HfNbO4 in P-4m2, Sb substituting for Nb, 1 in 4 by PBE (remark: doubtful) → electronic density of states near the Fermi level (within about 0.4 eV) 0.296 states/eV per atom
trigonal SiGe(11-20) surface in P3m1, 6.0 Å film, hydrogen-capped by PBE → electron affinity 3.23 eV
cubic AlRe3 in Fm-3m by PBEsol → calculated E_gap 0.00 eV
In2GaAl2P5 in R3m, (11-20) surface, 4.0 Å film by revPBE+D3(BJ) → IP 5.88 eV
cubic SrF2 in Fm-3m, (111) surface, 10.1 Å film by rSCAN → electron affinity 1.10 eV
trigonal NbMo2S3Se3 in P3m1 by PBE+D3(BJ) → a-axis length 3.267 angstrom, c lattice constant 18.17 angstrom
rhombohedral LuGaO3 in R3c by PBE+D3(BJ) → m_e* 0.35 m_e
GeMg2Se3 in P-3m1, (11-20) surface, 3.9 Å film by rev-vdW-DF2 (remark: doubtful: it includes the strain energy of another functional's geometry) → surface energy γ 0.45 J m-2
antifluorite Rb2S in Fm-3m, (111) surface, 18.1 Å film by PBE+D4 (remark: doubtful: it includes the strain energy of another functional's geometry) → surface energy γ 0.16 J m-2
Y2Hf2O7 in C2/m by revTPSS → calculated E_gap 4.57 eV
monoclinic SnGeTe2(010) surface in Cm, 6.4 Å film by HSE06@PBE → IP 4.93 eV
monoclinic In2GaAlP4 in Cm, v_P[0] (site 7 of 8), 32-atom cell, from the pure elements by LDA (remark: doubtful: it includes the strain energy of another functional's geometry) → formation enthalpy 2.44 eV
monoclinic TaNbO5 in C2/m, v_Nb[0], 28-atom cell by PBE → cell spin magnetic moment 1.001 Bohr magnetons, maximum site-projected spin moment 0.346 Bohr magnetons
2H-silicon carbide(11-20) surface, 12.3 Å film, hydrogen-capped by PBEsol → centre-to-centre vertical distance between the film's highest and lowest atoms other than hydrogen 10.74 angstrom, shortest distance between non-H atoms 1.871 angstrom
orthorhombic In4As3Sb in Pmm2 by LDA → volume 29.3 A^3/atom
monoclinic BiSb3Se6 in Cm by PBE+D3(BJ) → calculated HOMO-LUMO energy gap ΔE_HL 0.160 eV
GeBiSbTe4, B substituting for Ge in a sheet, 1 in 4 by PBEsol → a-axis length 4.236 angstrom, thickness between the outermost atoms 10.96 angstrom, average nearest-neighbor distance at the 3-coordinate dopant site 2.188 angstrom, relative variation of the area per atom 0.883 %
rhombohedral GeSb2Se4 in R3m, nanosheet, 1 layer by rev-vdW-DF2 (remark: doubtful) → IP 5.03 eV
Al3P2As in I-4m2, (100) surface, 9.9 Å film by HSE06@PBE → electron affinity 4.39 eV
orthorhombic Pb5S4Se(010) surface in Immm, 8.9 Å film by HSE06@PBE → electron affinity 3.34 eV
orthorhombic TiGeSi(100) surface in Fdd2, 6.1 Å film by LDA → workfunction 4.12 eV
trigonal KTlCl2(10-10) surface in P-3m1, 3.7 Å film by PET-OMAD-S (machine-learned potential) → surface energy γ 0.17 J m-2
monoclinic Hf5N5O2 in C2/m by optB88-vdW → electronic density of states near the Fermi level (within about 0.4 eV) 0.111 states/eV per atom
Sc2GaAlO6 in Cm, neutral Sc vacancy (6-fold site), 30-atom cell, from the pure elements by r²SCAN+D3(BJ)-ATM (remark: doubtful: it includes the strain energy of another functional's geometry) → formation enthalpy 12.36 eV